| formula | space group | system | method | remark | result |
|---|---|---|---|---|---|
| GeSb2Se2Te2 | R3m | - | HSE06 | - | calculated band-gap energy 0.55 eV |
| MoSTe | P-3m1 | neutral Te interstitial, 36-atom cell | PBE+D3(BJ) | - | calculated gap between the highest occupied and lowest unoccupied levels 0.000 eV |
| BiAlO3 | C2/m, monoclinic | (001)-oriented surface, 13.5 Å film | HSE06@PBE | - | ionization potential (IP) 6.16 eV |
| BaCaZnN2 | Cmcm | - | MACE-MPA-0 (machine-learned potential) | doubtful: the cell and its end members may not have kept one structure | formation energy referenced to the I4/mmm phases of Ca2ZnN2 and Ba2ZnN2 89.60 meV/atom |